DFT results

HISS gives interstitial O in monoclinic HfO2 (P21/c) (net spin 0 μB at charge +2 and 1 μB at charge +1) (remark: a lower electronic state was found; such values missed their lab check) a lattice relaxation energy in charge state +2, starting from the relaxed structure of charge state +1 of 2.26 eV, a HR factor, q = +2, starting at the q = +1 geometry of 38, an effective mode energy in charge state +2, one-dimensional +2/+1 configuration coordinate of 57 meV, a lattice relaxation energy in charge state +1, starting from the relaxed structure of charge state +2 of 4.55 eV, a HR factor, q = +1, starting at the q = +2 geometry of 160 and an effective mode energy in charge state +1, one-dimensional +2/+1 configuration coordinate of 28 meV. hybrid DFT (HSE06) predicts that Co_Si in silicon (total magnetization (μB): 1 for q = 0, 2 for q = -1) (remark: may be a broken-symmetry spin state; such values missed their lab check) has a lattice relaxation energy in charge state 0, starting from the relaxed structure of charge state -1 of 0.12 eV, a HR factor, q = 0, starting at the q = -1 geometry of 6.2, an effective mode energy in charge state 0, one-dimensional 0/-1 configuration coordinate of 19 meV, a lattice relaxation energy in charge state -1, starting from the relaxed structure of charge state 0 of 0.12 eV, a HR factor, q = -1, starting at the q = 0 geometry of 6.5 and an effective mode energy in charge state -1, one-dimensional 0/-1 configuration coordinate of 19 meV. HISS predicts that Sc on Ga's site next to a vacancy of N in wurtzite GaN (P63mc) (net spin 0 μB at charge +1 and 1 μB at charge 0) (remark: such values missed their lab check) has a lattice relaxation energy in charge state +1, starting from the relaxed structure of charge state 0 of 0.72 eV, a HR factor, q = +1, starting at the q = 0 geometry of 21, an effective mode energy in charge state +1, one-dimensional +1/0 configuration coordinate of 30 meV, a lattice relaxation energy in charge state 0, starting from the relaxed structure of charge state +1 of 0.70 eV, a HR factor, q = 0, starting at the q = +1 geometry of 20 and an effective mode energy in charge state 0, one-dimensional +1/0 configuration coordinate of 30 meV. HISS gives the P_Si-V_O complex in α-quartz silica (net magnetization 1 μB (q = +2), 0 μB (q = +1), metastable geometry for q = +1) (remark: such values missed their lab check) a lattice relaxation energy in charge state +2, starting from the relaxed structure of charge state +1 of 1.86 eV, a HR factor, q = +2, starting at the q = +1 geometry of 35, an effective mode energy in charge state +2, one-dimensional +2/+1 configuration coordinate of 47 meV, a lattice relaxation energy in charge state +1, starting from the relaxed structure of charge state +2 of 2.09 eV, a HR factor, q = +1, starting at the q = +2 geometry of 36 and an effective mode energy in charge state +1, one-dimensional +2/+1 configuration coordinate of 52 meV. DFT (r2SCAN) predicts that Cᵢ in monoclinic gallium oxide (net magnetization 1 μB (q = +3), 0 μB (q = +2), metastable geometry for q = +3) (remark: one charge is never the lowest (negative U); such values missed their lab check) has a lattice relaxation energy in charge state +2, starting from the relaxed structure of charge state +3 of 2.12 eV. HISS gives Agᵢ in beta-silicon nitride (total magnetization (μB): 1 for q = 0, 0 for q = -1) (remark: such values missed their lab check) a lattice relaxation energy in charge state 0, starting from the relaxed structure of charge state -1 of 1.17 eV, a HR factor, q = 0, starting at the q = -1 geometry of 23, an effective mode energy in charge state 0, one-dimensional 0/-1 configuration coordinate of 45 meV, a lattice relaxation energy in charge state -1, starting from the relaxed structure of charge state 0 of 0.86 eV, a HR factor, q = -1, starting at the q = 0 geometry of 17 and an effective mode energy in charge state -1, one-dimensional 0/-1 configuration coordinate of 42 meV. DD-r2SCAN gives Si_Zr in monoclinic zirconia (P2₁/c) (net magnetization 0 μB (q = 0), 1 μB (q = -1), metastable geometry for q = 0) (remark: from an extrapolated curve; such values missed their lab check) a lattice relaxation energy in charge state -1, starting from the relaxed structure of charge state 0 of 2.00 eV and a HR factor, q = -1, starting at the q = 0 geometry of 69. DD-r2SCAN gives S_O in IGZO (P2/m) (cation-ordered structure, O site coordinated by 1 Ga + 3 In, average distance 2.15 Å, total magnetic moment 0 μB for q = +6 and 1 μB for q = +5, metastable configuration for q = +6) (remark: it has rearranged away from the named sites; the same atoms are lower as another defect; one charge is never the lowest (negative U); an unsure charge correction; such values missed their lab check) a lattice relaxation energy in charge state +6, starting from the relaxed structure of charge state +5 of 2.36 eV, a HR factor, q = +6, starting at the q = +5 geometry of 72, an effective mode energy in charge state +6, one-dimensional +6/+5 configuration coordinate of 31 meV and an effective mode energy in charge state +5, one-dimensional +6/+5 configuration coordinate of 26 meV. DD-r2SCAN gives Ti on Si's site in 4H-SiC (P63mc) (on the quasi-cubic site of Si, net spin 0 μB at charge 0 and 1 μB at charge -1) (remark: such values missed their lab check) a lattice relaxation energy in charge state 0, starting from the relaxed structure of charge state -1 of 0.41 eV, a HR factor, q = 0, starting at the q = -1 geometry of 5.9, an effective mode energy in charge state 0, one-dimensional 0/-1 configuration coordinate of 62 meV, a lattice relaxation energy in charge state -1, starting from the relaxed structure of charge state 0 of 0.39 eV, a HR factor, q = -1, starting at the q = 0 geometry of 5.8 and an effective mode energy in charge state -1, one-dimensional 0/-1 configuration coordinate of 58 meV. HISS predicts that Y on Si's site in zinc-blende SiGe (F-43m) (an ordered alloy, net spin 0 μB at charge +1 and 1 μB at charge 0) (remark: from an extrapolated curve; such values missed their lab check) has a lattice relaxation energy in charge state +1, starting from the relaxed structure of charge state 0 of 0.41 eV. DD-r2SCAN predicts that interstitial C in α-Al2O3 (R-3c) (net spin 0 μB at charge +2 and 1 μB at charge +1, in a metastable form at charge +2) (remark: the same atoms are lower as another defect; one charge is never the lowest (negative U); from an extrapolated curve; such values missed their lab check) has a lattice relaxation energy in charge state +1, starting from the relaxed structure of charge state +2 of 5.56 eV and a HR factor, q = +1, starting at the q = +2 geometry of 92. hybrid DFT (HSE06) predicts that Si_Al in aluminum nitride (total magnetization (μB): 1 for q = 0, 0 for q = -1) (remark: one charge is never the lowest (negative U); such values missed their lab check) has a lattice relaxation energy in charge state 0, starting from the relaxed structure of charge state -1 of 1.87 eV, a HR factor, q = 0, starting at the q = -1 geometry of 33, an effective mode energy in charge state 0, one-dimensional 0/-1 configuration coordinate of 54 meV, an effective mode energy in charge state -1, one-dimensional 0/-1 configuration coordinate of 48 meV and a photoluminescence linewidth at 0 K for recombination of a valence-band hole with the defect in charge state -1 of 0.69 eV.